Simulation summary

r2SCAN + spin-orbit coupling gives holes in Hf2ZrNi4Bi4 (space group I-42m) (remark: The undoped crystal's own electrons and holes change the coefficient by 10 μV/K or more up to 10¹⁸ per cm³ at 600 K and up to 10²⁰ at 900 K, and the second set's often at heavier doping and lower temperature too. Those values, of which some even have their sign reversed, hang on the gap, and on giving electrons and holes the same relaxation time. HSE06 gives these bands a gap of 0.63 eV) a Seebeck coefficient (1e+18 cm⁻³ doping, 300 K) of 561 μV K⁻¹, a Seebeck coefficient (1e+19 cm⁻³ doping, 300 K) of 364 μV K⁻¹, a Seebeck coefficient (1e+20 cm⁻³ doping, 300 K) of 183 μV K⁻¹ and a Seebeck coefficient (1e+21 cm⁻³ doping, 300 K) of 69 μV K⁻¹.
DFT-HSE06 gives hole carriers in ErCl3 (space group C2/m, no. 12) a Seebeck coefficient (1e+18 cm⁻³ doping, 300 K) of 612 μV K⁻¹, a Seebeck coefficient (1e+19 cm⁻³ doping, 300 K) of 414 μV K⁻¹, a Seebeck coefficient (1e+20 cm⁻³ doping, 300 K) of 223 μV K⁻¹ and a Seebeck coefficient (1e+21 cm⁻³ doping, 300 K) of 77 μV K⁻¹.